Calculated properties

- CrV3O8 (#1): r²SCAN+U calculated density 4.71 g/cm^3
- Sc3HfIrPt3BiSb3 (#160): PBEsol K_0 129 GPa
- FeScRuO5 (#10): r²SCAN+U formation energy per atom -2.2 eV atom⁻¹
- La6O8(O2) (#14): r²SCAN calculated density 6.43 g/cm^3, ΔE vs. competing phases 16 meV/atom, cohesive energy E_c 6.71 eV atom⁻¹
- NaSc3Ti5V6N15 (#5): r²SCAN volume 10 Å^3/atom
- La2CuFeO6 (#14), double counting: fixed, kelvin: 600: PBEsol+DMFT at 600 K with a fixed double counting, paramagnetic PM-state E_gap (DMFT) 0.0 eV, max. long-lived local moment m_z (DMFT, PM phase) 2.74 μB, maximum DMFT instantaneous local moment √⟨m_z²⟩ 3.00 μB
- NiSnSb2S6 (C2/m): r²SCAN+rVV10 calculated bandgap 1.0 eV
- CuNiO2 (#141): HSE06 fit to orders, Monte Carlo (remark: classical, and 610 K with the quantum factor) Néel point from a fit to magnetic orders with the HSE06 hybrid functional 247 K
- CuTiO3 (#9): r²SCAN+U net spin moment 0.0 Bohr magnetons per atom
- Cr3B2 (#127): r²SCAN net spin moment 0.1 Bohr magnetons per atom
- ZnCoSe2 (P-4m2): r²SCAN+rVV10 maximum local magnetic moment 2.27 μB, spontaneous magnetization 0.00 T, E(lowest non-FM order) − E(FM) -158 meV per magnetic atom
- SnNb2O5 (#1): r²SCAN+rVV10 formation energy per atom -2.5 eV atom⁻¹
- Ti7CrAl4N4 (#186), double counting: following, bands: pbesol, kelvin: 600: PBEsol+DMFT at 600 K, paramagnetic PM-state E_gap (DMFT) 0.0 eV
- AlB8 (#14): r²SCAN volume 8 Å^3/atom
- Dy2MnSi (Pmma): r²SCAN volume 23 Å^3/atom
- FeZrO4 (#7): r²SCAN+U formation energy per atom -2.5 eV atom⁻¹